Computed values

When MnPt3Pd (Imm2) is calculated with MACE-MPA-0 (machine-learned potential) (remark: not the ground state), the incompressibility is 206 GPa.
We ran SevenNet-0 (machine-learned potential) on MgSiAsP (C2) (C2 atomic arrangement) and found that its incompressibility is 64 GPa.
We ran DFT-PBEsol on Sr2CoCuP2 (P-6m2) and found that its incompressibility is 83 GPa.
When InCdTiCl6 (P312) is calculated with DFT-PBEsol, the incompressibility is 20 GPa.
When Mg3Al2P4 (C2/c) is calculated with DFT-r2SCAN, the incompressibility is 56 GPa.
When Bi2FeAlO6 (P4/mmm) is calculated with MACE-MPA-0 (machine-learned potential), the incompressibility is 134 GPa.
When CdBr3 (C2) is calculated with PET-OMat-S (machine-learned potential) (remark: doubtful: it relaxed to a cell whose proportions differ from the given one's by over 8%), the incompressibility is 2 GPa.
When Pd2Co3Pt2Ni (I-4m2) is calculated with PET-OMat-S (machine-learned potential), the incompressibility is 162 GPa.
We ran PET-OMat-S (machine-learned potential) on Cd6S4SeTe (Cm) and found that its incompressibility is 47 GPa.
We ran DFT-PBEsol on V5OsSi2 (P-4m2) and found that its incompressibility is 241 GPa.
We ran DFT-PBEsol on In4AlP3Bi2 (I-4m2) and found that its incompressibility is 53 GPa.
When MoMnIrGe (F-43m) is calculated with DFT-PBEsol (remark: doubtful), the incompressibility is 248 GPa.
When Cd3Al2Se6 (R3) is calculated with MACE-MPA-0 (machine-learned potential), the incompressibility is 31 GPa.
We ran MACE-MPA-0 (machine-learned potential) on Na2TaVS4 (P-6) and found that its incompressibility is 61 GPa.
When Ba2FePbO6 (Fm-3m) is calculated with CHGNet 0.3.0 (machine-learned potential) (remark: not the ground state), the incompressibility is 103 GPa.
We ran MACE-MPA-0 (machine-learned potential) on Hf2Cr3Fe (R-3m) and found that its incompressibility is 180 GPa.
We ran DFT-PBEsol on Pd7Ge (Fm-3m) and found that its incompressibility is 199 GPa.
We ran DFT-r2SCAN on LuSbO3 (R3m) and found that its incompressibility is 78 GPa.
We ran HSEsol on Pd2AgSn (P4/mmm) (at the lattice parameters of Pd2CuSn) and found that its incompressibility is 237 GPa.
When Ag2CuS2 (P2_1/c) is calculated with DFT-PBEsol, the incompressibility is 73 GPa.
We ran PET-OMAD-S (machine-learned potential) on spinel-type Li2MoO4 and found that its incompressibility is 80 GPa.
We ran PET-MAD-S 1.6 (machine-learned potential) on Zn5SeTe4 (I-4) and found that its incompressibility is 49 GPa.
When V3Co4Ge4 (Immm) is calculated with PET-OMat-S (machine-learned potential), the incompressibility is 166 GPa.
When Mg4Ta2Pd3Ir3 (P4/mmm) is calculated with PET-OMat-S (machine-learned potential), the incompressibility is 130 GPa.
When IrHgTe4 (P2/m) is calculated with DFT-PBEsol, the incompressibility is 43 GPa.
When Mg4Pd3Zn (R-3m) is calculated with DFT-PBEsol, the incompressibility is 91 GPa.
We ran MACE-MPA-0 (machine-learned potential) on Pt2Ru2GeSi3 (Pm) and found that its incompressibility is 176 GPa.
When CaHOBr (P6_3mc) is calculated with DFT-r2SCAN, the incompressibility is 44 GPa.
We ran PET-OMat-S (machine-learned potential) on LuMoO4 (C2/c) and found that its incompressibility is 158 GPa.
When HfTaAl (P63/mmc) (on the lattice of TiTaAl) is calculated with PET-OMAD-S (machine-learned potential), the incompressibility is 191 GPa.
We ran PET-OMat-S (machine-learned potential) on Nb5Mo3 (P4/mmm) and found that its incompressibility is 198 GPa.
We ran DFT-HSE06 on Hf3Cu (P4/mmm) and found that its incompressibility is 113 GPa.